When Y2BiO2 (space group I4/mmm) (r2SCAN structure) is calculated with DFT-HSE06, the areal ballistic conductance for transport normal to the (001) plane is 0.0132 ×10¹⁵ S/m², the areal ballistic conductance for transport normal to the (100) plane is 0.317 ×10¹⁵ S/m², the areal ballistic conductance for transport normal to the (110) plane is 0.397 ×10¹⁵ S/m², the areal ballistic conductance for transport normal to the (101) plane is 0.305 ×10¹⁵ S/m² and the areal ballistic conductance for transport normal to the (111) plane is 0.389 ×10¹⁵ S/m².
We ran ωB97M-V/SMD//B3LYP-D4 on aqueous Si-O scission with the HF/H3O⁺ pair as the etchant (SiF3-OSiH3 cluster for SiO2) (3 further explicit waters, etchant at 1 mol/L, its parts already together, associative path) (remark: this method missed its lab check) and found that its Gibbs free energy barrier at 25 °C (largest rise from the reactants or any preceding minimum) is 42.4 kJ/mol and its lg(k/s⁻¹) per bond from Eyring theory at 25 °C and c(preassociated etchant) = 1 mol/L is 5.4.
We ran DFT-PBEsol on the band of the antisymmetric N-H stretch of NH2 bonded to Hf and Si (one mode per cell) at the reacting site after the step N-H* + HfCl4 → N-HfCl3* + HCl on Si(100)-(2×1):H,NH2 (one of each per dimer, NH2 at the same end of every dimer in a row) (1.2 nm² cell) (remark: not checked against measurements; the product may have lower forms; rough, from few k-points) and found that its IIR per cell (in-plane, x + y) is 52 km/mol.
When As on the Hf site in monoclinic HfO2 (space group P2_1/c) (charge -2, spin 1/2, about C1 symmetry, nucleus: As with 2 O at 1.85 to 1.86 Å, part of the defect and with the most spin) is calculated with PBEsol on HSE06 geometries (remark: this charge is never the stable one), the quadrupole coupling constant e²qQ/h of ⁷⁵As is -228 MHz and the N↑ − N↓ in the atom's Voronoi cell is 0.542 electrons.
We ran transition-state theory with Eckart tunneling on r2SCAN-D4//ωB97X-D3(BJ) on the gas-phase reaction MoH2Cp2 + cyclo[OSiH2OSiH2OSiH2OSiH2] → MoH(OSiH2OSiH2OSiH2OSiH3)Cp2 (second reactant: a molecular model of a siloxane ring of four Si; surface modeled: silica) (remark: not checked against measurements; part of the path wasn't followed, so the barrier may be higher) and found that its decadic logarithm of the reaction rate constant in cm³ per molecule per second at 100 °C in the high-pressure limit is -42.6, its decadic logarithm of the reaction rate constant in cm³ per molecule per second at 200 °C in the high-pressure limit is -37.0, its decadic logarithm of the reaction rate constant in cm³ per molecule per second at 300 °C in the high-pressure limit is -33.3 and its decadic logarithm of the reaction rate constant in cm³ per molecule per second at 400 °C in the high-pressure limit is -30.7.
When thermal atomic layer deposition of MoSi2 from MoI4 followed by Si3H8 on the Si-terminated (112) surface of tetragonal MoSi2 (doses: 10 Pa for 2 s then 100 Pa for 10 s, with 5 s purges) is calculated with a mean-field microkinetic model on RPBE//rev-vdW-DF2 (worse than guessing on published processes) (remark: this model missed its lab check; growth from the precursor alone may be false; some by-products' volatility is assumed; saturation is unsure, as dense layers rebuild the surface; no growth of MoSi2; that may be false, as this functional puts deposition too far uphill), the net growth per cycle of molybdenum at a deposition temperature of 100 °C is 0.00 atoms/nm², the net growth per cycle of silicon at a deposition temperature of 100 °C is 0.00 atoms/nm², the net growth per cycle of molybdenum at a deposition temperature of 200 °C is 0.00 atoms/nm² and the net growth per cycle of silicon at a deposition temperature of 200 °C is 0.00 atoms/nm².
We ran LAK on r2SCAN geometries on an H atom (neighbours Zn at 1.64 Å (which has 1 O), Ga at 1.70 Å (3 O); nearest O at 2.54 and 2.77 Å) at an O vacancy holding one H (charge -1; as H on metal; the missing O was bonded to 1 Ga and 2 Zn; nearest metals Zn at 1.8 Å, Zn at 2.5 Å, Ga at 2.7 Å, Zn at 3.4 Å and Ga at 3.8 Å) in low-density amorphous InGaZnO4 (5.53 g/cm³) (remark: such values missed their lab check, which had only other elements; a learned potential made the glass; metals trap two of the electrons, and in HSE06 such forms are almost never as stable as charge +1) and found that its ²H C_Q is 0.059 MHz and its EFG tensor asymmetry is 0.70.
When a free-standing (100) slab of tetragonal (P42/nmc) ZrO2 with 8 cation layers (indexed on a 3.6 × 3.6 × 5.2 Å cell, with 1 × (O replaced by 2 Cl) on each face per 37 Å² cell) is calculated with LDA on r2SCAN+rVV10 geometries (remark: not checked against measurements; rough, as the bare film leaves this phase), the surface reaction energy for HCl on the bare film, per O swapped for 2 Cl with H2O eliminated (negative if downhill) is -2.035 eV.
We ran PBE0-D3(BJ)//ωB97X-D3(BJ) on gaseous Se(NEtMe)(OH) (name: (ethylmethylamido)(hydroxo)selenium) (remark: not checked against measurements) and found that its vertical IP is 8.41 eV, its adiabatic electron affinity EA_ad is 0.33 eV and its negative-ion vertical detachment energy is 1.96 eV.
When MoOCl4 adsorbed on alpha-cristobalite SiO2(101) with 4.9 surface Si-H sites/nm² (1.63 nm² cell) is calculated with r2SCAN+rVV10, the d_min(Mo_molecule–H_surface) is 2.45 Å and the Bader charge of the adsorbate is -0.03 e.
We ran scalar-relativistic r2SCAN on a free pair of neutral zirconium and thallium atoms (lowest electronic state found, classical scattering by the repulsive part of the potential, by centre-of-mass energy) (remark: not checked against measurements) and found that its transport cross-section σtr at E = 100 eV is 5.62 Å², its transport cross-section σtr at E = 300 eV is 3.57 Å², its transport cross-section σtr at E = 1000 eV is 2.05 Å² and its transport cross-section σtr at E = 3000 eV is 1.13 Å².
When the reaction Hf(NEtMe)4 → Hf(NEtMe)3* + NEtMe* (Hf(NEtMe)4 = tetrakis(ethylmethylamido)hafnium) at a full inhibitor layer of ethanol (bound by EtOH → C2H5O* + ½ H2; 4.7 per nm²), less one molecule per cell, on bare Cu(111) slab (1.48 nm² cell, gas at 10 Pa) is calculated with transition-state theory on optB88-vdW//r2SCAN+rVV10 (remark: not checked against measurements; a product has no bond to the surface, and might desorb; from a constrained structure, not a true saddle; includes a rearrangement of the surface; the inhibitors move aside, over an unknown barrier; the product can fall back, so it assumes a further step that takes 1 s; with estimated vibrations), the log10(r_net / s⁻¹) per site at 150 °C, competing reactions neglected is 0.5, the log10(r_net / s⁻¹) per site at 250 °C, competing reactions neglected is -2.8 and the log10(r_net / s⁻¹) per site at 350 °C, competing reactions neglected is -4.9.
When an O atom (bonded to 3 Al at 1.74 to 1.92 Å; 3.1 Å from the defect's centre; 3.5 Å into the amorphous Al2O3 from the electrode's outer plane) at interstitial N (1.3 Å outside the electrode's outer plane) in a stack of metal-insulator-metal stack (amorphous Al2O3, Mo(110) electrodes, O excess of 6.2 atoms/nm²) is calculated with LAK ΔSCF on r2SCAN geometries (remark: atoms' shifts narrowly missed their lab check; one small model of the interface; the stack has a lower, rebuilt form; includes a wider rearrangement of the stack), the O 1s binding energy shift with respect to the same atom without the defect is -0.62 eV.
When gaseous Ga(NMe2)3⁺ (doublet, cation of: tris(dimethylamido)gallium) is calculated with ωB97X-D3(BJ), the net Hirshfeld charge on the Ga atom is 0.61 e, the lowest charge on any dimethylamino ligand from Hirshfeld population analysis is -0.04 e, the highest charge on one dimethylamino ligand from Hirshfeld population analysis is 0.46 e, the Hirshfeld spin density on Ga is 0.02, the algebraically smallest sum of Hirshfeld atomic spin populations over one NMe2 ligand is 0.01 and the highest Hirshfeld spin population of any NMe2 group is 0.95.
We ran harmonic transition-state theory on rev-vdW-DF2 on the reaction BH3* + F* → BH2* + HF* on Mo(321) (remark: this method missed its lab check on barriers) and found that its log10 of the forward rate constant in site⁻¹ s⁻¹ at 200 °C and unit coverages is -4.6, its log10 of the forward rate constant in site⁻¹ s⁻¹ at 300 °C and unit coverages is -1.4, its log10 of the forward rate constant in site⁻¹ s⁻¹ at 400 °C and unit coverages is 0.8 and its base-10 logarithm of the per-site reverse rate constant in s⁻¹ at 300 °C and unit coverages is 10.9.
We ran PBEsol (partly with r2SCAN force constants) + T-matrix and Boltzmann transport on Co on the C site in 4H-SiC (4H polytype, quasi-cubic (k) C site, charge +1, Co relaxed off the site, like an interstitial beside a vacancy, no free-carrier scattering, 1e20 defects/cm³, 300 K, relaxation-time approximation) (remark: the same calculation in r2SCAN missed its lab check on dopants that give free carriers; the defect's scattering is probably a little low; from a small supercell, whose images affect the defect strongly; rough, as a distortion around the defect is nearly unstable) and found that its frequency below which phonons carry 50% of the heat is 3.4 THz and its cutoff phonon mean free path for 50% accumulation of κ_lat is 310 nm.